Ti4VIn3 (No. 139), +1% [100] uniaxial strain / optB86b-vdW / density of states within about 0.2 eV of the Fermi level: 0.650 states/eV per atom
MoAl5 (No. 155) / hybrid DFT (HSE06) / density of states within about 0.2 eV of the Fermi level: 0.252 states/eV per atom / shear modulus (Hill average): 95.70 GPa / Young's modulus (Hill average): 230.2 GPa / elastic constant C11: 231.1 GPa / elastic constant C12: 52.44 GPa / elastic constant C13: 79.02 GPa
Rh4AgCu (Amm2), on the lattice of Co4AgCu / hybrid DFT (HSE06) / density of states within about 0.2 eV of the Fermi level: 0.877 states/eV per atom
FeZn6 (No. 225) / EV93 / density of states within about 0.2 eV of the Fermi level: 0.253 states/eV per atom / spin polarisation near the Fermi level: 42.01 %
CrCoGe (No. 194) / DFT (PBEsol) / density of states within about 0.2 eV of the Fermi level: 1.022 states/eV per atom / spin polarisation near the Fermi level: 28.95 % / largest spin moment on one atom: 1.628 μB
Y3IrAl3SnGe (No. 174), -1.5% [11-20] uniaxial strain / SOGGA / density of states within about 0.2 eV of the Fermi level: 0.265 states/eV per atom
AuIn2SnBi (No. 156), (0001) in-plane biaxial strain of +1.5% / HSE12s / density of states within about 0.2 eV of the Fermi level: 0.380 states/eV per atom
WSnTe4 (Cm) / optB88-vdW / density of states within about 0.2 eV of the Fermi level: 0.539 states/eV per atom